Calculated properties

According to HSE06, B19 PtTi ((001) in-plane biaxial strain of +2%) has a calculated band-gap energy of 0.00 eV. According to PBEsol+D3, CdGeIn2O6 (R-3, #148) has a calculated band-gap energy of 0.76 eV. According to HSE03, Bi3CsSn4 (P4/mmm, #123) has a calculated band-gap energy of 0.00 eV. At the PBEsol level, In2Pd (I4/mcm, #140) (biaxially strained by +1.6% in the (100) plane, cell otherwise fixed) shows a calculated band-gap energy of 0.00 eV. At the LDA (VWN) level, wurtzite InN (P63mc) shows a calculated band-gap energy of 0.00 eV. Experiment gives it a band gap of 0.7 eV (wurtzite, 298 K, approximate). According to SCAN, MnBiSbO6 (P312) has a calculated band-gap energy of 0.00 eV. According to LDA, BaBrClH (Pm, #6) has a calculated band-gap energy of 4.76 eV. At the HSE06 level, Y2AlN3 (Immm) (+1.6% biaxial strain in the (010) plane) shows a calculated band-gap energy of 1.59 eV. According to PBEsol, Li2Tl2STe3 (C2) has a calculated band-gap energy of 0.60 eV. At the r²SCAN level, C2Ga2Mo3Ti (P3m1, #156) shows a calculated band-gap energy of 0.00 eV. According to r2SCAN50, AlF6Sb (C2/m, #12) has a calculated band-gap energy of 8.94 eV. According to PBEsol, TeS2 (Fdd2) has a calculated band-gap energy of 1.07 eV. According to HSE06, Ca2Rh3Pt2B4 (Fmmm) has a calculated band-gap energy of 0.00 eV. At the HSE06 level, Cu3Mo3Rh2 (P-4m2, #115) shows a calculated band-gap energy of 0.00 eV. According to PBEsol+DMFT, AgCoTe4 (P2/m, #10) (under 1.5 GPa) has a calculated band-gap energy of 0.00 eV. At the WC level, Al2As5BGaIn (Cm, #8) ((001) in-plane biaxial strain of +1%) shows a calculated band-gap energy of 0.65 eV. According to HSE06, PbSi (Ibam, #72) (constrained to the SiSn lattice) has a calculated band-gap energy of 0.00 eV. According to rVV10, Al2In2STe5 (Cm, #8) (remark: doubtful: the gap is so narrow that the bands may be crossed or inverted) has a calculated band-gap energy of 0.02 eV. According to HSE06, AlGa3P4 (P3m1, #156) (+5.4% [0001]/[1-100] shear strain) has a calculated band-gap energy of 1.98 eV. At the HSE06 level, Ca2N2RhRu (Pmmm, #47) shows a calculated band-gap energy of 0.00 eV. According to mBJ, Cs2HRbTe (P4/mmm, #123) has a calculated band-gap energy of 3.02 eV. At the AM05 level, AuCa2Co3 (R-3m, #166) shows a calculated band-gap energy of 0.00 eV. At the r²SCAN level, cubic boron arsenide ((110) in-plane biaxial strain of -1%) shows a calculated band-gap energy of 1.24 eV. In experiments on unstrained BAs (zincblende, F-43m), the band gap is 1.82 eV. At the SCAN level, full-Heusler Co2FeIn shows a calculated band-gap energy of 0.00 eV.